Calculated properties

Crystal	Space group	Functional	Result	lab value
LiUO3Br	Imma	r2SCAN+D4	D_calc 5.33 g/cc; formation energy ΔE_cp relative to the most competing phases 11 meV per atom	-
ThMo6S8	R-3	r²SCAN	D_calc 6.42 g/cc; formation energy ΔE_cp relative to the most competing phases -29 meV per atom; cohesive energy per atom 5.33 eV/atom	-
Cu2GaAlTe4	I-4	r²SCAN	D_calc 5.57 g/cc; formation energy ΔE_cp relative to the most competing phases 1 meV per atom; cohesive energy per atom 3.30 eV/atom	-
MgRu30Zn4Si	C2/m	r²SCAN	D_calc 11.35 g/cc; formation energy ΔE_cp relative to the most competing phases 51 meV per atom; cohesive energy per atom 5.61 eV/atom; Fermi-level density of states 0.72 per eV per atom	-
CaZn(CO3)2	P-4n2	r²SCAN	D_calc 3.12 g/cc; formation energy ΔE_cp relative to the most competing phases 22 meV per atom; cohesive energy per atom 5.56 eV/atom	CaZn(CO3)2 (minrecordite, R-3): density = 3.45 g/cm³
KTaSiO5	C2/c	r²SCAN	D_calc 5.23 g/cc; formation energy ΔE_cp relative to the most competing phases 57 meV per atom; cohesive energy per atom 6.39 eV/atom	-
Ca2Hg5In	Pmmn	r2SCAN+rVV10	D_calc 10.33 g/cc; formation energy ΔE_cp relative to the most competing phases 13 meV per atom; cohesive energy per atom 1.79 eV/atom; Fermi-level density of states 0.40 per eV per atom	-
Ta3In2C2	R-3m	r²SCAN	D_calc 12.26 g/cc; cohesive energy per atom 6.72 eV/atom; Fermi-level density of states 0.297 per eV per atom	-
Ag3ScSb2S6	P-31c	r2SCAN+rVV10	D_calc 4.45 g/cc; cohesive energy per atom 3.73 eV/atom	-
GaSCl	P3m1	r2SCAN+rVV10	D_calc 3.26 g/cc; formation energy ΔE_cp relative to the most competing phases -29 meV per atom; cohesive energy per atom 3.56 eV/atom	-
lutetium pyrosilicate	Fd-3m	r²SCAN	D_calc 8.00 g/cc; formation energy ΔE_cp relative to the most competing phases 120 meV per atom; cohesive energy per atom 6.81 eV/atom	Lu2Si2O7 (thortveitite type, monoclinic, C2/m): density = 6.23 g/cm³
K6Sc7Zr14O14N14	R3	r²SCAN	D_calc 5.16 g/cc; formation energy ΔE_cp relative to the most competing phases 44 meV per atom; cohesive energy per atom 6.48 eV/atom; Fermi-level density of states 0.12 per eV per atom	-
Pt8Al	I4/mmm	r²SCAN	D_calc 19.49 g/cc; formation energy ΔE_cp relative to the most competing phases -13 meV per atom; cohesive energy per atom 5.79 eV/atom; Fermi-level density of states 0.96 per eV per atom	-
Ni3Al2Si	P-3m1	PBEsol	D_calc 6.29 g/cc; formation energy ΔE_cp relative to the most competing phases 27 meV per atom; Fermi-level density of states 0.31 per eV per atom	-
La2Rh3Si	R-3m	r²SCAN	D_calc 9.18 g/cc; formation energy ΔE_cp relative to the most competing phases 63 meV per atom; cohesive energy per atom 5.72 eV/atom; Fermi-level density of states 0.46 per eV per atom	-
NbNi2Cu	I4/mmm	r²SCAN	D_calc 9.16 g/cc; formation energy ΔE_cp relative to the most competing phases 58 meV per atom; cohesive energy per atom 5.05 eV/atom; Fermi-level density of states 0.71 per eV per atom	-